Calculated properties

Calculations on C10H4I2 in P21/c with r2SCAN+rVV10 yield an energy above hull (E_hull) of 493 meV atom⁻¹, a cohesive energy of 5.17 eV/atom, a mass density of 2.59 g/cc and a DFT+SOC formation energy of 0.415 eV/atom.

In experiments on Cu2GeS3 (α, tetragonal), the density is 4.46 g/cm³ (experimental). Calculations on Cu₂GeS₃ in #36 with r2SCAN meta-GGA yield a shear modulus of elasticity of 37.1 GPa, a Young's modulus E of 96.6 GPa, a negative ratio of transverse to axial strain of 0.30, a mass density of 4.48 g/cc, a bulk modulus B of 81.5 GPa and a universal elastic anisotropy index of 0.29.

With r2SCAN meta-GGA, we obtain for CaPd4P2 in Cmmm an average Bader volume per Ca atom of 12.3 Å3, an average Bader volume per Pd atom of 17.1 Å3 and an average Bader volume per P atom of 15.8 Å3.

Calculations on LaMnC₂ in #38 with r2SCAN meta-GGA yield a volume per atom of 15 Å³/atom.

Calculations on Na6AmO6 in R-3 with r2SCAN meta-GGA yield an EFG V_zz (Na) of -1.78 ×10²¹ V/m², a sodium electric field gradient (EFG) asymmetry parameter of 0.71, a Na quadrupolar coupling magnitude of 4.48 MHz, a highest-frequency Na NQR line of 2.42 MHz, an EFG V_zz (O) of 5.53 ×10²¹ V/m² and an oxygen electric field gradient (EFG) asymmetry parameter of 0.56.

With r2SCAN meta-GGA, we obtain for CaNi₂As₂ in #129 a ρλ figure of merit along the worst transport axis of 22.3 ×10⁻¹⁶ Ω m².

With r2SCAN meta-GGA, we obtain for Hf5Ru6In in Immm a volume per atom of 17 Å³/atom.

Calculations on MgGa₂Cl₈ in #15 with r2SCAN+rVV10 yield a Ga quadrupolar coupling magnitude of 20.8 MHz and a highest-frequency Ga NQR line of 10.8 MHz.